crystal & system & theory & remark & result \\
\hline
free-standing (111) slab of polar orthorhombic (Pca21) ZrO$_{2}$ with 5 cation layers & polarization along c, 2 F⁻ adsorbed on the positive surface and 2 O replaced by F on the negative surface per 46 Å² cell & one-shot HSE06 on r2SCAN+rVV10 orbitals and geometries & not checked against measurements; includes the effect of the field from its faces' net charge & excess energy per surface area (mean of both faces, relative to the crystal and free HF and H2O at 0 K) 0.344 J/m²; energy relative to the bulk monoclinic (P21/c) phase and free HF and H2O at 0 K 160.6 meV per cation; energy change from the bare film (per pair of charges put on the faces, taking up HF and giving off H2O, negative if favorable) -2.574 eV \\
(10-10) 180° domain wall in R3c LiNbO$_{3}$ & X wall, +2% biaxial strain in the (0001) plane & DFT-PBEsol & not checked against measurements & wall energy 154.2 mJ/m²; barrier for the whole wall to move one step 15.2 mJ/m²; change in polarization across the wall 153.6 μC/cm² \\
reaction Ir(acac)(CO)2(g) + 6 Al(CH3)2Cl(g) → IrAl3(s) + AlH2(acac)(g) + 2 AlCl3(g) + 6 C2H2(g) + 2 CO(g) + 11 H2(g) & acac: acetylacetonate & ωB97M(2) with measured sublimation enthalpies and rev-vdW-DF2's formation energy of the solid & the same calculation in ωB97M-V missed its lab check & reaction enthalpy at 298 K 15.99 eV \\
HfO$_{2}$ on Si(110) with an interfacial SiO$_{2}$ layer & mean line of the regular O atoms inside the amorphous HfO2 in a stack & r2SCAN ΔSCF on HSE06 geometries & one small model of the interface; includes this model's interface dipole & core-level O 1s binding-energy shift (relative to the mean line inside the amorphous SiO2 on the channel's upper face) -1.76 eV \\